DFT results

Compound & Space group & System & Functional & Result & measured \\
\hline
Ca2ThMn4Si4 & I4mm & - & r2SCAN & volume 19.2 Å³ per atom & - \\
Ca4YSbAs2 & I4/mcm & - & PBE & volume 27.8 Å³ per atom & - \\
CsRb2Au3Bi2 & R3m & - & HSE06 & calculated least direct gap 1.71 eV & - \\
TiVO4 & C2221 & - & r²SCAN+U & volume 11.2 Å³ per atom & - \\
pyroxmangite (manganese metasilicate) & P-1 & - & r²SCAN+U & shear modulus 47 GPa; Young's modulus 122 GPa & - \\
SnAs2S5 & C2 & - & PBE & magnetic moment 0.00 μB per atom & - \\
CoReO4I & R3m & - & r2SCAN & volume 23.3 Å³ per atom & - \\
CeMgPN & R-3m & - & r2SCAN & magnetic moment 0.00 μB per atom & - \\
strontium hydride iodide (SrHI) & P4/nmm & - & r2SCAN & density 4.36 g/cm³; energy above competing phases -41 meV/atom; cohesive energy 3.16 eV/atom & density 4.43 g/cm³ (PbClF type, 298 K) \\
SbBrF2 & P21 & - & r²SCAN+D4 & calculated least direct gap 3.84 eV & - \\
Fe3RhO6 & Pna21 & - & r2SCAN & largest atomic moment 3.67 μB; magnetisation 0.00 T; lead of parallel spins over the best other order -306 meV per magnetic atom & - \\
beta-manganese dioxide & P42/mnm & element: Mn & PBEsol+U+V & mean U by linear response 7.77 eV; mean V to the ligands by linear response 1.48 eV; d share of the valence-band top by PBEsol+U+V 1 % & - \\
EuGa2Se4 & Cccm & - & r²SCAN+rVV10 & density 5.57 g/cm³; energy above competing phases -32 meV/atom; cohesive energy 3.95 eV/atom; states at Fermi level 0.05 per eV per atom & EuGa2Se4 (orthorhombic, Fddd): density 5.48 g/cm³ (X-ray density) \\
CuCrF8 & P-1 & - & r²SCAN+U & formation energy -2.04 eV per atom & - \\
ReNi2 & P63/mmc & - & r2SCAN & shear modulus 142 GPa; Young's modulus 369 GPa & - \\
LiFe2Ni6Ge4 & P6/mmm & double counting: fixed, kelvin: 600 & PBEsol+DMFT at 600 K with a fixed double counting, paramagnetic & paramagnet's gap by DMFT 0.0 eV; paramagnet's largest lasting local moment along one axis by DMFT 2.6 μB; largest instantaneous local moment along one axis by DMFT 2.84 μB & - \\